cubic perovskite barium metatitanate, (001) biaxial strain, ε∥ = +3%, ε⊥ = 0; PET-OMAD-S (machine-learned potential); total energy per atom referenced to zero strain 25.81 meV/atom; average in-plane stress (tensile positive) 10.20 GPa
Hf2WTiO8 (Pm), -2.4% biaxial strain in the (001) plane, other dimensions held; PET-OMat-S (machine-learned potential); total energy per atom referenced to zero strain 23.09 meV/atom; average in-plane stress (tensile positive) -13.27 GPa
Pd6GeSi2 (P-62m), (0001) in-plane biaxial strain of +3%; MACE-MPA-0 (machine-learned potential); total energy per atom referenced to zero strain 6.806 meV/atom; average in-plane stress (tensile positive) 2.275 GPa
SrFeNO2 (P4/mmm), +2% biaxial strain in the (001) plane; SevenNet-0 (machine-learned potential); total energy per atom referenced to zero strain 6.129 meV/atom; average in-plane stress (tensile positive) 4.219 GPa
Sc5Al2N7 (R-3m), (0001) biaxial strain, ε∥ = +1.5%, ε⊥ = 0; PET-OMat-S (machine-learned potential); total energy per atom referenced to zero strain 7.476 meV/atom; average in-plane stress (tensile positive) 7.304 GPa
ScAl3O6 (R3), (0001) biaxial strain, ε∥ = -1.5%, ε⊥ = 0; MACE-MPA-0 (machine-learned potential); total energy per atom referenced to zero strain 7.505 meV/atom; average in-plane stress (tensile positive) -8.778 GPa
coesite (SiO2) (C2/c), -1.5% biaxial strain in the (001) plane; non-SCC DFTB (tight binding); total energy per atom referenced to zero strain 2.809 meV/atom; average in-plane stress (tensile positive) -2.699 GPa
HfZr3O8 (Amm2), +5.4% [001]/[010] shear strain; PET-OMat-S (machine-learned potential); total energy per atom referenced to zero strain 1.538 meV/atom; σ_shear 0.705 GPa
Sc4InN5 (R-3m), (0001) in-plane biaxial strain of -1%; MACE-MPA-0 (machine-learned potential); total energy per atom referenced to zero strain 3.433 meV/atom; average in-plane stress (tensile positive) -4.745 GPa
α-elemental tin (Fd-3m), (001) biaxial strain, ε∥ = +1.5%, ε⊥ = 0; GFN1-xTB (tight binding); total energy per atom referenced to zero strain 5.863 meV/atom; average in-plane stress (tensile positive) 1.766 GPa
CoIrCl6, 2D sheet, under an in-plane biaxial strain of +2.25%; PBE; total energy per atom referenced to zero strain 6.843 meV/atom; mean in-plane stress (σxx + σyy)/2 (negative in compression) 1.305 N/m
BiSb3SeTe5 (Cm), (100) biaxial strain, ε∥ = +2.4%, ε⊥ = 0; PBE+D3(BJ); total energy per atom referenced to zero strain 10.60 meV/atom; average in-plane stress (tensile positive) 2.166 GPa
Rb2Mg2SbBi (P4mm), uniaxial [001] strain of +2%, laterally clamped; PBE; total energy per atom referenced to zero strain 0.969 meV/atom; stress along the uniaxial loading direction (positive for tension) 0.430 GPa
CuZr (Cm), (010) biaxial strain, ε∥ = +2%, ε⊥ = 0; PET-OMAD-S (machine-learned potential); total energy per atom referenced to zero strain 9.950 meV/atom; average in-plane stress (tensile positive) 4.510 GPa
fluorite cadmium difluoride (Fm-3m), (111) biaxial strain, ε∥ = +2.4%, ε⊥ = 0; PET-OMat-S+D3(BJ) (machine-learned potential); total energy per atom referenced to zero strain 9.107 meV/atom; average in-plane stress (tensile positive) 4.284 GPa
In4Ga2PAs5 (C2), (001) in-plane biaxial strain of +1.5%; SevenNet-0 (machine-learned potential); total energy per atom referenced to zero strain 2.477 meV/atom; average in-plane stress (tensile positive) 0.966 GPa
GaAl6P7 (R3m), uniaxial [1-100] strain of +3%, laterally clamped; revPBE; total energy per atom referenced to zero strain 8.835 meV/atom; stress along the uniaxial loading direction (positive for tension) 4.309 GPa
Mo2SSe3, 2D sheet, uniaxial strain of +1% parallel to the shortest primitive vector; Stillinger-Weber (force field); total energy per atom referenced to zero strain 0.939 meV/atom; 2D uniaxial stress σ (positive in tension) 0.972 N/m
GeSi5N8 (Pm), +1.5% [010] uniaxial strain; PET-MAD-S 1.6 (machine-learned potential); total energy per atom referenced to zero strain 3.448 meV/atom; stress along the uniaxial loading direction (positive for tension) 6.819 GPa
Ba2ZrPbO6 (Fm-3m), (111) biaxial strain, ε∥ = +2%, ε⊥ = 0; PBE; total energy per atom referenced to zero strain 11.10 meV/atom; average in-plane stress (tensile positive) 5.288 GPa
Mg3ZnS2Se2 (I4/mmm), +2.25% uniaxial strain along [100], other dimensions held; MACE-MPA-0 (machine-learned potential); total energy per atom referenced to zero strain 3.560 meV/atom; stress along the uniaxial loading direction (positive for tension) 2.551 GPa
Ni2Ag3Cu2Ga (Pmmm), (001) biaxial strain, ε∥ = -3%, ε⊥ = 0; vdW-DF-cx (remark: doubtful: it includes the strain energy of another functional's geometry); total energy per atom referenced to zero strain -10.54 meV/atom
In2AsP (P-4m2), (001) in-plane biaxial strain of +1.2%; PBEsol; total energy per atom referenced to zero strain 1.818 meV/atom; average in-plane stress (tensile positive) 0.878 GPa
MnCo (P-6m2), +1.5% [0001] uniaxial strain; MEAM (force field); total energy per atom referenced to zero strain 1.476 meV/atom; stress along the uniaxial loading direction (positive for tension) 2.748 GPa
CdZnSSe (P3m1), +3.38% [0001]/[11-20] shear strain; Stillinger-Weber (force field); total energy per atom referenced to zero strain 2.841 meV/atom; σ_shear 1.138 GPa
monoclinic zirconium(IV) oxide (P21/c), (010) biaxial strain, ε∥ = +1.6%, ε⊥ = 0; PBEsol; total energy per atom referenced to zero strain 6.921 meV/atom; average in-plane stress (tensile positive) 6.164 GPa
YSc4InN6 (Cm), +2% biaxial strain in the (100) plane, other dimensions held; PET-OMAD-S (machine-learned potential); total energy per atom referenced to zero strain 12.39 meV/atom; average in-plane stress (tensile positive) 7.907 GPa
layered perovskite Sr2MoO4 (I4/mmm), +2.4% [100] uniaxial strain; PET-OMat-S (machine-learned potential); total energy per atom referenced to zero strain 0.838 meV/atom; stress along the uniaxial loading direction (positive for tension) 1.209 GPa
wurtzite GaAs (P63mc), +6.75% shear strain between [11-20] and [1-100]; bond-order (force field); total energy per atom referenced to zero strain 13.21 meV/atom; σ_shear 2.749 GPa
InGaO3 (Cm), (001) biaxial strain, ε∥ = +3.6%, ε⊥ = 0; PBEsol; total energy per atom referenced to zero strain 23.34 meV/atom; average in-plane stress (tensile positive) 8.712 GPa
In3Ga3Al2N8 (Cm), (100) in-plane biaxial strain of +1.5%; GFN1-xTB (tight binding); total energy per atom referenced to zero strain 3.270 meV/atom; average in-plane stress (tensile positive) 2.378 GPa
Al5Ga3Te4Se4, 2D sheet, under an in-plane biaxial strain of +1.6%; PBEsol; total energy per atom referenced to zero strain 3.740 meV/atom; mean in-plane stress (σxx + σyy)/2 (negative in compression) 1.212 N/m